Within DFT-r2SCAN, O9P3RbZn (R32) is found to have a mean electron effective mass of 0.53 electron masses. Within r2SCAN+rVV10, AgCuIn2Te4 (I-4) is found to have a mean electron effective mass of 0.07 electron masses. Rb2MnGeS4 (Fddd) was studied in r2SCAN+rVV10, where its mean electron effective mass equals 0.80 electron masses. MnSe7Y4 (Cm) was studied in r2SCAN+rVV10, where its mean electron effective mass equals 0.60 electron masses. C6H9ClN2O2 (C2/c) was studied in r2SCAN+rVV10, where its mean electron effective mass equals 3.10 electron masses. Within r2SCAN+rVV10, C16H14CuO6 (P2_1/c) is found to have a mean electron effective mass of 45.00 electron masses. Ba2Na3Se6U (C2/m) was studied in r2SCAN+rVV10, where its mean electron effective mass equals 9.10 electron masses. Within r2SCAN+U, BrCeMoO4 (Pc) is found to have a mean electron effective mass of 4.60 electron masses. Within DFT-r2SCAN, BaO3Pd (P6_3cm) is found to have a mean electron effective mass of 2.10 electron masses. Ba5SrLa2Fe4O15 (Cc) was studied in r2SCAN+U, where its mean electron effective mass equals 17.00 electron masses. Ba6Bi2NP (P2_1/c) was studied in r2SCAN+rVV10, where its mean electron effective mass equals 0.66 electron masses. Fr2GeP2 (Ibam) was studied in r2SCAN+rVV10, where its mean electron effective mass equals 0.71 electron masses. C26H20N2 (C2) was studied in r2SCAN+rVV10, where its mean electron effective mass equals 5.90 electron masses. Within r2SCAN+rVV10, As2NiRb4 (R-3m) is found to have a mean electron effective mass of 2.70 electron masses. Within DFT-r2SCAN, CaMgSi (F-43m) is found to have a mean electron effective mass of 0.39 electron masses. Within r2SCAN+rVV10, H (Pa-3) is found to have a mean electron effective mass of 0.80 electron masses.